DFT results

PBEsol gives Sc2GaAl3N6 (scandium gallium aluminum nitride) (space group P3m1, #156) a bulk elastic modulus of 236 GPa.
PBEsol gives KBiNb2O6 (potassium bismuth niobium oxide) (space group P4mm, #99) a bulk elastic modulus of 154 GPa.
PBEsol gives LiHfPdGa intermetallic (space group F-43m, #216) a bulk elastic modulus of 131 GPa.
MACE-MPA-0 (machine-learned potential) predicts that Ta4V4Al3Sn intermetallic (space group P2/m, #10) has a bulk elastic modulus of 115 GPa.
PBEsol gives CuHg2GaTe4 (copper mercury gallium telluride) (space group I-4, #82) a bulk elastic modulus of 48 GPa.
MACE-MPA-0 (machine-learned potential) gives AgCuAl2 intermetallic (space group P63mc, #186) a bulk elastic modulus of 91 GPa.
HSE06 gives Mn2Al2Ge (manganese aluminum germanide) (space group P-3m1, #164) (remark: doubtful) a bulk elastic modulus of 47 GPa.
PET-OMAD-S (machine-learned potential) predicts that Pd4Se5Te3 (space group P3m1, #156) has a bulk elastic modulus of 70 GPa.
PBEsol predicts that Y2RhAuAl4 intermetallic (space group Amm2, #38) has a bulk elastic modulus of 101 GPa.
SevenNet-l3i5 (machine-learned potential) predicts that CaS3 (calcium sulfide) (space group Aea2, #41) (remark: doubtful: it relaxed to a cell whose proportions differ from the given one's by over 8%) has a bulk elastic modulus of 34 GPa.
PBEsol gives LaTi2Zn intermetallic (space group P4mm, #99) a bulk elastic modulus of 76 GPa.
rVV10 gives AuAlSe2 (gold aluminum selenide) (space group Pccm, #49) a bulk elastic modulus of 25 GPa.
PBEsol predicts that FeBi2 intermetallic (space group Pnnm, #58) (remark: doubtful: it relaxed to a cell whose proportions differ from the given one's by over 8%) has a bulk elastic modulus of 76 GPa.
PBEsol predicts that CuNiSb (copper nickel antimonide) (space group F-43m, #216) has a bulk elastic modulus of 130 GPa.
PET-OMat-S (machine-learned potential) predicts that Hf4C2SbP (space group P-6m2) has a bulk elastic modulus of 160 GPa.
Stillinger-Weber (force field) gives Cd3Se2Te3Zn2 (space group R3m, #160) a bulk elastic modulus of 51 GPa.
LDA predicts that LiScTe2 (lithium scandium telluride) (space group P-3m1, #164) has a bulk elastic modulus of 42 GPa.
PET-OMat-S (machine-learned potential) gives Al2AsGaInSb3 (space group Cm, #8) a bulk elastic modulus of 48 GPa.
PBEsol gives W2MoSi6 (space group C222) a bulk elastic modulus of 231 GPa.
PBEsol predicts that Ta2NbSi2 (tantalum niobium silicide) (space group P4/mbm, #127) has a bulk elastic modulus of 217 GPa.
PBEsol gives Co2AlSi3 (cobalt aluminum silicide) (space group Pn-3m, #224) a bulk elastic modulus of 175 GPa.
PET-OMat-S+D3(BJ) (machine-learned potential) predicts that BiKSTe (space group R3m, #160) has a bulk elastic modulus of 34 GPa.
PBEsol gives Y3HfZn4 (space group P4/mmm) a bulk elastic modulus of 78 GPa.
PBEsol gives VRh2 intermetallic (space group Cmcm, #63) a bulk elastic modulus of 273 GPa.